Simulation summary

At the RPBE-D3//r2SCAN+rVV10 level, AlMe2Cl adsorbed on amorphous Si3N4 with 4.3 NH2 and 4.3 NH per nm² (non-dissociative adsorption, θ = 0.86 nm⁻²) (remark: not checked against measurements; one small patch, and a learned potential made the glass; counts from the monomer, though the vapour can be largely dimers; the surface is metastable, as it has a lower form) shows an adsorption energy (negative if bound) of -1.81 eV.

At the HSE06-D3//r2SCAN+rVV10 level, SiCl4 adsorbed on Si(100)-(2×1), with one H on each dimer atom (coverage 0.85 per nm², intact) (remark: not checked against measurements) shows an adsorption energy (negative if bound) of -0.46 eV.

At the r2SCAN+rVV10 level, NH2 adsorbed on aminated monoclinic HfO2(001), with 3.8 bridging NH2 and 3.8 bridging OH per nm² (coverage 0.95 per nm², intact) (remark: not checked against measurements; the surface is metastable, as it has a lower form) shows an adsorption energy (negative if bound) of -1.07 eV.

At the rev-vdW-DF2 level, SiBr3Cl adsorbed on Si-terminated t-WSi2(112) (remark: this method missed its lab check) shows an adsorption energy E_ads (negative = bound) of -0.52 eV and an E_form using HCl, SiH4, HBr and H2 gases as references of -3.55 eV.

At the RPA@PBEsol//r2SCAN+rVV10 level, Mo(CO)6 on CH3-passivated amorphous SiO2 with 4.1 Si-bound CH3 groups per square nanometre (non-dissociative adsorption, θ = 0.69 nm⁻²) (remark: not checked against measurements; one small patch, and a learned potential made the glass) shows an adsorption energy (negative if bound) of -0.45 eV.

At the r2SCAN+rVV10 level, O3 on Ir(111) bearing a (2×2) quarter layer of O at fcc sites (non-dissociative adsorption, θ = 0.98 nm⁻²) (remark: not checked against measurements; at best metastable, as a reacted form is lower in r2SCAN+rVV10) shows an adsorption energy (negative if bound) of -2.77 eV.

At the r2SCAN+rVV10//rev-vdW-DF2 level, adsorbed SiCl3F on the Si termination of C49-TiSi2(021) (indexed with a < c < b) (remark: the same calculation in rev-vdW-DF2 missed its lab check) shows an adsorption energy E_ads (negative = bound) of -0.35 eV and an E_form using HF, SiH4, HCl and H2 gases as references of -4.21 eV.

At the r2SCAN+rVV10//rev-vdW-DF2 level, CH3 on Mo(321) (remark: the same calculation in rev-vdW-DF2 missed its lab check) shows an adsorption energy E_ads (negative = bound) of -2.82 eV and an energy of formation from CH4(g) and H2(g) of -0.48 eV.